DFT results

compound & symmetry & case & theory & remark & result \\
\hline
Ti₉Nb & P6̄m2 & uniaxial strain ε = +3% along [0001] & r²SCAN & - & average lateral strain -0.812 % \\
LiZnFeF₆ & P3̄1c & - & r²SCAN & - & magnetic moment 0.00 μ_B/atom \\
ordered PbSnSe₁.₅Te₁.₅ & Cm & - & rVV10 & - & DOS near E_F (about ±0.2 eV) 0.459 states/eV per atom \\
LuPb₂SbO₆ & P4/mmm & - & CHGNet 0.3.0 (machine-learned potential) & - & volume 14.6 Å³/atom \\
SbB5P6 & Amm2 & - & PBE & - & DOS near E_F (about ±0.4 eV) 0.292 states/eV per atom \\
ordered TiTa₀.₅Nb₀.₅Si₄ & Cm & uniaxial strain ε = -1% along [001] & PBEsol & - & volume 14.2 Å³/atom \\
SrPbZrTiO₆ & Pmm2 & uniaxial ε_[001] = +3%, ε_⊥ = 0 & SCAN & doubtful & effective mass of electrons 0.95 m_e \\
ordered Si₀.₅Ge₀.₅ & P6₃/mmc & - & PET-MAD-S 1.6 (machine-learned potential) & - & volume 17.7 Å³/atom \\
fluorite-type CoSi₂ & - & under biaxial strain of +1.6% in the (001) plane & MACE-MPA-0 (machine-learned potential) & - & lowest q = 0 optical phonon frequency ν_opt (minus sign if imaginary) 298.3 cm⁻¹ \\
PtFe₄O₅ & P2/m & - & PBE+U & - & magnetic moment 0.40 μ_B/atom \\
Pb2FeNbO6 & P4/mmm & +1.5% biaxial strain in the (100) plane & LDA (VWN) & - & magnetic moment 0.34 μ_B/atom \\
ZnSiPAs & R3m & -1% biaxial strain in the (0001) plane & SevenNet-l3i5 (machine-learned potential) & - & volume 20.7 Å³/atom \\